Calculations on the reaction Si-H* + SiMe3(OEt) → Si-SiMe3* + EtOH (ligand exchange on a hydrogen-ended surface) on H-terminated Si(100)-(2×1) with one H per dimer atom (1.18 nm² supercell) with ωB97M-V//r2SCAN+rVV10 (remark: not checked against measurements) yield an E_ads before reaction (negative = bound) of -0.48 eV, an energy of reaction between isolated reactants and isolated products of 0.68 eV, a ΔE_rxn from the separated reactants to the adsorbed products, prior to desorption of 0.28 eV and a desorption energy of the gaseous product of 0.40 eV. With r2SCAN+rVV10, we obtain for the etch step (*O)2SiF2 + FNO(g) → (*O)SiF3 + *ONO (FNO breaking the Si-O back bond) on amorphous SiO₂ with a surface F coverage of 4.1 nm⁻² (Si site with initial bond lengths Si-F 1.56, 1.58 Å and Si-O 1.60, 1.61 Å, breaking the 1.61 Å bond, 1.45 nm² cell) (remark: not checked against measurements; one patch of a glass that a learned potential made; one site of one small amorphous model; the surface is metastable, as it has a lower form) an adsorption energy E_ads before reaction (negative = exothermic) of -0.36 eV, an energy change on forming the product from the separated reactants of -0.17 eV and a reaction energy E_rxn of product formation at the best site located, referenced to infinitely separated reactants of -0.23 eV.